Calculated properties

According to scalar-relativistic r2SCAN, an isolated neutral F–Rb atom pair (spin treatment: unrestricted, state: lowest found) has an excess of α over β electrons at an interatomic distance of 1.6 Å of 0.00 and an excess of α over β electrons at an interatomic distance of 1.8 Å of 0.00.
At the scalar-relativistic r2SCAN level, an isolated pair of neutral Pd and Hf atoms (lowest electronic state found, spin-unrestricted) shows an excess of α over β electrons at an interatomic distance of 0.9 Å of 2, an excess of α over β electrons at an interatomic distance of 1 Å of 2, an excess of α over β electrons at an interatomic distance of 1.1 Å of 2, an excess of α over β electrons at an interatomic distance of 1.2 Å of 2, an excess of α over β electrons at an interatomic distance of 1.3 Å of 2 and an excess of α over β electrons at an interatomic distance of 1.4 Å of 2.
At the scalar-relativistic r2SCAN level, an isolated neutral Mg–W atom pair (spin treatment: unrestricted, state: lowest found) shows an excess of α over β electrons at an interatomic distance of 0.25 Å of 2, an excess of α over β electrons at an interatomic distance of 0.3 Å of 2, an excess of α over β electrons at an interatomic distance of 0.35 Å of 2, an excess of α over β electrons at an interatomic distance of 0.4 Å of 2, an excess of α over β electrons at an interatomic distance of 0.45 Å of 2 and an excess of α over β electrons at an interatomic distance of 0.5 Å of 4.
At the scalar-relativistic MP2 level, an isolated pair of neutral Be and La atoms (lowest electronic state found, spin-unrestricted) (remark: unlike r2SCAN's) shows an excess of α over β electrons at an interatomic distance of 2 Å of 1.
At the scalar-relativistic r2SCAN level, an isolated neutral Fe–La atom pair (spin treatment: unrestricted, state: lowest found) shows an excess of α over β electrons at an interatomic distance of 1.3 Å of 1, an excess of α over β electrons at an interatomic distance of 1.4 Å of 1, an excess of α over β electrons at an interatomic distance of 1.5 Å of 1, an excess of α over β electrons at an interatomic distance of 1.6 Å of 1 and an excess of α over β electrons at an interatomic distance of 1.8 Å of 1.
At the scalar-relativistic LDA level, an isolated neutral Mo–I atom pair (spin treatment: unrestricted, state: lowest found) (remark: unlike r2SCAN's) shows an excess of α over β electrons at an interatomic distance of 1.2 Å of 1, an excess of α over β electrons at an interatomic distance of 1.6 Å of 3 and an excess of α over β electrons at an interatomic distance of 1.8 Å of 3.
At the scalar-relativistic PBE0 level, an isolated neutral He–Tc atom pair (spin treatment: unrestricted, state: lowest found) (remark: unlike r2SCAN's) shows an excess of α over β electrons at an interatomic distance of 0.07 Å of 3.
According to scalar-relativistic r2SCAN, an isolated pair of neutral Nb and Os atoms (lowest electronic state found, spin-unrestricted) has an excess of α over β electrons at an interatomic distance of 0.35 Å of 1, an excess of α over β electrons at an interatomic distance of 0.45 Å of 3, an excess of α over β electrons at an interatomic distance of 0.5 Å of 3, an excess of α over β electrons at an interatomic distance of 0.6 Å of 3, an excess of α over β electrons at an interatomic distance of 0.7 Å of 3 and an excess of α over β electrons at an interatomic distance of 0.8 Å of 3.
At the scalar-relativistic r2SCAN level, an isolated neutral O–Ni atom pair (spin treatment: unrestricted, state: lowest found) shows an excess of α over β electrons at an interatomic distance of 0.9 Å of 2, an excess of α over β electrons at an interatomic distance of 1 Å of 2, an excess of α over β electrons at an interatomic distance of 1.1 Å of 2, an excess of α over β electrons at an interatomic distance of 1.2 Å of 2, an excess of α over β electrons at an interatomic distance of 1.3 Å of 2 and an excess of α over β electrons at an interatomic distance of 1.4 Å of 2.
According to scalar-relativistic ωB97M-V, an isolated neutral Sc–La atom pair (spin treatment: unrestricted, state: lowest found) (remark: unlike r2SCAN's) has an excess of α over β electrons at an interatomic distance of 0.45 Å of 2, an excess of α over β electrons at an interatomic distance of 1.8 Å of 0.00 and an excess of α over β electrons at an interatomic distance of 2.4 Å of 0.00.
According to scalar-relativistic r2SCAN, an isolated neutral N–Cl atom pair (spin treatment: unrestricted, state: lowest found) has an excess of α over β electrons at an interatomic distance of 1.4 Å of 2.
According to scalar-relativistic r2SCAN, an isolated neutral Se–Pd atom pair (spin treatment: unrestricted, state: lowest found) (remark: the basis may hold a barely bound electron too tightly; spin-contaminated, so the true ground state's may differ) has an excess of α over β electrons at an interatomic distance of 0.35 Å of 0.00.
According to scalar-relativistic PBE0, an isolated neutral Cr–Hf atom pair (spin treatment: unrestricted, state: lowest found) (remark: unlike r2SCAN's) has an excess of α over β electrons at an interatomic distance of 0.35 Å of 0.00 and an excess of α over β electrons at an interatomic distance of 1.4 Å of 2.
At the scalar-relativistic r2SCAN level, an isolated neutral Ti–Sb atom pair (spin treatment: unrestricted, state: lowest found) shows an excess of α over β electrons at an interatomic distance of 0.25 Å of 3, an excess of α over β electrons at an interatomic distance of 0.35 Å of 1, an excess of α over β electrons at an interatomic distance of 0.4 Å of 1, an excess of α over β electrons at an interatomic distance of 0.45 Å of 1, an excess of α over β electrons at an interatomic distance of 0.5 Å of 1 and an excess of α over β electrons at an interatomic distance of 0.6 Å of 1.
According to scalar-relativistic r2SCAN, an isolated neutral Sc–Ir atom pair (spin treatment: unrestricted, state: lowest found) has an excess of α over β electrons at an interatomic distance of 1.3 Å of 0.00, an excess of α over β electrons at an interatomic distance of 1.4 Å of 0.00, an excess of α over β electrons at an interatomic distance of 1.5 Å of 0.00, an excess of α over β electrons at an interatomic distance of 1.6 Å of 0.00 and an excess of α over β electrons at an interatomic distance of 1.8 Å of 0.00.
At the scalar-relativistic ωB97M-V level, an isolated neutral Ar–Sr atom pair (spin treatment: unrestricted, state: lowest found) (remark: unlike r2SCAN's) shows an excess of α over β electrons at an interatomic distance of 1.1 Å of 2.